Calculated properties

According to rev-vdW-DF2, gaseous MoCl4O, the monomer of Mo2O2Cl8 (from the crystal with space group P-1, 1 formula unit per primitive cell) has a net dipole moment of 0.35 D and a lowest vibrational frequency in the harmonic approximation of 37 cm⁻¹.
According to scalar-relativistic r2SCAN, the Na–Ag pair (neutral atoms, isolated) (lowest-lying state found, taken as positive with the positive pole at Ag) has a dipole moment function μ(R) at R = 1.1 Å of -0.15 D, a dipole moment function μ(R) at R = 1.2 Å of -1.53 D, a dipole moment function μ(R) at R = 1.3 Å of -2.75 D, a dipole moment function μ(R) at R = 1.4 Å of -3.10 D, a dipole moment function μ(R) at R = 1.5 Å of -3.35 D and a dipole moment function μ(R) at R = 1.6 Å of -3.55 D.
According to scalar-relativistic r2SCAN, the Se–Hf pair (neutral atoms, isolated) (lowest-lying state found, taken as positive with the positive pole at Hf) has a dipole moment function μ(R) at R = 0.35 Å of -2.28 D, a dipole moment function μ(R) at R = 0.4 Å of -1.89 D, a dipole moment function μ(R) at R = 0.45 Å of -1.41 D, a dipole moment function μ(R) at R = 0.5 Å of 0.47 D, a dipole moment function μ(R) at R = 0.6 Å of 4.28 D and a dipole moment function μ(R) at R = 0.7 Å of 2.91 D.
According to ωB97M-V without VV10//ωB97X-D3(BJ), gaseous Ni(CO)2(N2) (name: dicarbonyl(dinitrogen)nickel) has a magnitude of the dipole moment of 1.37 D.
According to scalar-relativistic r2SCAN, the Ne–Br pair (neutral atoms, isolated) (lowest-lying state found, taken as positive with the positive pole at Br) has a dipole moment function μ(R) at R = 1.6 Å of -2.58 D, a dipole moment function μ(R) at R = 1.8 Å of -1.84 D, a dipole moment function μ(R) at R = 2 Å of -1.24 D, a dipole moment function μ(R) at R = 2.2 Å of -0.81 D, a dipole moment function μ(R) at R = 2.4 Å of -0.51 D and a dipole moment function μ(R) at R = 2.6 Å of -0.32 D.
At the ωB97M-V without VV10//ωB97X-D3(BJ) level, gaseous SeH(NMe2) (name: (dimethylamido)hydridoselenium) shows a magnitude of the dipole moment of 1.37 D.
According to PBE0-D3(BJ), gaseous BMe2(O2CH) has a magnitude of the dipole moment of 1.60 D, an ε_HOMO of -8.72 eV, a computed ΔE_HOMO-LUMO of 7.79 eV, a ZPE of 269.6 kJ mol⁻¹, an entropy at 298 K and standard pressure of 330 J/(mol K) and a harmonic wavenumber of the most intense infrared absorption of 1654 cm⁻¹.
According to ωB97X-D3(BJ), gaseous Mo(NH2O)(OH)I2 has a permanent electric dipole moment (μ) of 4.82 D.
At the ωB97X-D3(BJ) level, gaseous Rh(SiH3)2Cp(CO) shows a permanent electric dipole moment (μ) of 3.61 D.
According to ωB97X-D3(BJ), gaseous Rh(SiH3)2Cl(CO) has a permanent electric dipole moment (μ) of 2.61 D.
According to ωB97X-D3(BJ), gaseous Si(CH3)3(NHSiH2OSiH2OSi(CH3)3) has a permanent electric dipole moment (μ) of 1.50 D.
According to PBE0-D3(BJ), gaseous GeF2(OH)2 has a magnitude of the dipole moment of 0.04 D, an ε_HOMO of -10.29 eV, a computed ΔE_HOMO-LUMO of 8.97 eV, a ZPE of 85.1 kJ mol⁻¹, an entropy at 298 K and standard pressure of 346 J/(mol K) and a harmonic wavenumber of the most intense infrared absorption of 3896 cm⁻¹.
According to scalar-relativistic r2SCAN, an isolated pair of neutral Ge and Sb atoms (lowest electronic state found, positive if the Sb end is positive) has a dipole moment function μ(R) at R = 2.2 Å of -0.26 D.
According to PBE0-D3(BJ), gaseous GaMe2(NMe2) has a magnitude of the dipole moment of 0.16 D, an ε_HOMO of -5.98 eV, a computed ΔE_HOMO-LUMO of 5.65 eV, a ZPE of 402.9 kJ mol⁻¹, an entropy at 298 K and standard pressure of 411 J/(mol K) and a harmonic wavenumber of the most intense infrared absorption of 2968 cm⁻¹.
According to scalar-relativistic r2SCAN, an isolated pair of neutral Mn and Pd atoms (lowest electronic state found, positive if the Pd end is positive) has a dipole moment function μ(R) at R = 2 Å of -0.83 D.
At the ωB97M-V without VV10//ωB97X-D3(BJ) level, gaseous SiHClBrI (name: bromochloroiodosilane) shows a magnitude of the dipole moment of 0.66 D.
According to ωB97X-D3(BJ), gaseous Al(N(CH3)2)F2 has a permanent electric dipole moment (μ) of 2.44 D.
At the PBE0-D3(BJ) level, gaseous LuI3 shows a magnitude of the dipole moment of 0.00 D, an ε_HOMO of -7.73 eV, a computed ΔE_HOMO-LUMO of 4.86 eV, a ZPE of 3.9 kJ mol⁻¹, an entropy at 298 K and standard pressure of 394 J/(mol K) and a harmonic wavenumber of the most intense infrared absorption of 203 cm⁻¹.
At the scalar-relativistic r2SCAN level, the As–Pt pair (neutral atoms, isolated) (lowest-lying state found, taken as positive with the positive pole at Pt) shows a dipole moment function μ(R) at R = 0.8 Å of -2.01 D, a dipole moment function μ(R) at R = 0.9 Å of -1.04 D, a dipole moment function μ(R) at R = 1 Å of -1.93 D, a dipole moment function μ(R) at R = 1.1 Å of -1.29 D, a dipole moment function μ(R) at R = 1.2 Å of -1.27 D and a dipole moment function μ(R) at R = 1.3 Å of -0.73 D.
According to ωB97M-V without VV10//ωB97X-D3(BJ), gaseous Mo(NtBu)2Cl (name: bis(tert-butylimido)chloromolybdenum) has a magnitude of the dipole moment of 3.76 D.
At the rev-vdW-DF2 level, gaseous Ru(C5Me5)(C10H11) (C10H11 has SMILES [CH2-]C(C)=Cc1ccccc1) (from the crystal with space group P21/c, 4 formula units per primitive cell) shows a net dipole moment of 2.04 D and an average Ru–C bond length of 2.209 Å.
At the scalar-relativistic r2SCAN level, the Ca–Nb pair (neutral atoms, isolated) (lowest-lying state found, taken as positive with the positive pole at Nb) shows a dipole moment function μ(R) at R = 0.25 Å of 2.60 D, a dipole moment function μ(R) at R = 0.3 Å of 1.13 D, a dipole moment function μ(R) at R = 0.35 Å of 1.92 D, a dipole moment function μ(R) at R = 0.4 Å of -2.05 D, a dipole moment function μ(R) at R = 0.45 Å of -2.76 D and a dipole moment function μ(R) at R = 0.5 Å of 1.22 D.
According to ωB97M-V without VV10//ωB97X-D3(BJ), gaseous SnCl3 (name: tin trichloride) has a magnitude of the dipole moment of 2.03 D.
At the PBE0-D3(BJ) level, gaseous AlPhCl2 shows a magnitude of the dipole moment of 2.61 D, an ε_HOMO of -7.68 eV, a computed ΔE_HOMO-LUMO of 6.09 eV, a ZPE of 247.6 kJ mol⁻¹, an entropy at 298 K and standard pressure of 395 J/(mol K) and a harmonic wavenumber of the most intense infrared absorption of 599 cm⁻¹.